DFT results

| Formula | System | Theory | Result |
|---|---|---|---|
| gaseous BMe2F | name: fluorodimethylborane | ωB97X-D3(BJ) | distance from the boron centre to a ligand carbon atom 1.569 Å; R_B–F 1.345 Å; C–B–C angle 125 °; min ∠C-B-F 117 °; largest carbon–boron–fluorine bond angle 118 ° |
| gaseous B(tBu)Cl2 | - | PBE0-D3(BJ) | r(B-C) between the central atom and the ligand 1.572 Å; r(B-Cl) between the central atom and the ligand 1.753 Å; intrinsic atomic orbital charge on the central B 0.22 e; net atomic charge of the central boron atom by Bader partitioning 1.99 e |
| reactant complex of the gas-phase ligand exchange Pt(CH3)2(cod) + BH3 → PtH(CH3)(cod) + BH2CH3 | singlet; cod: 1,5-cyclooctadiene | ωB97X-D3(BJ) | separation of the boron and carbon atoms between which the reaction forms a bond 2.99 Å; Mayer bond order for the boron–carbon bond established in the course of the reaction 0.04 |
| gaseous B(CF3)Cl2 | name: dichloro(trifluoromethyl)borane | ωB97X-D3(BJ) | R_B–C 1.620 Å; distance from the boron centre to a ligand chlorine atom 1.724 Å; C-B-Cl bond angle 119 °; Cl–B–Cl angle 122 ° |
| gaseous BEtCl⁻ | singlet, anion of: chloro(ethyl)boron | ωB97X-D3(BJ) | distance from the boron centre to a ligand carbon atom 1.605 Å; R_B–Cl 1.909 Å; C-B-Cl bond angle 104 ° |
| gaseous BMe2(NHMe)⁺ | doublet, cation of: dimethyl(methylamino)borane | ωB97X-D3(BJ) | distance from the boron centre to a ligand carbon atom 1.555 Å; R_B–N 1.506 Å; C–B–C angle 127 °; min ∠C-B-N 116 °; largest carbon–boron–nitrogen bond angle 117 ° |
| the transition state of the gas-phase ligand exchange Rh(CH2CHCH2)3 + BCl3 → Rh(CH2CHCH2)2Cl + BCl2CH2CHCH2 | singlet path, step 1 of 2 | ωB97X-D3(BJ) | separation of the boron and carbon atoms between which the reaction forms a bond 1.64 Å; Mayer bond order for the boron–carbon bond established in the course of the reaction 0.97 |
| gaseous BMe(OH2) | name: aqua(methyl)boron | ωB97X-D3(BJ) | R_B–C 1.529 Å; R_B–O 3.257 Å; C-B-O bond angle 171 ° |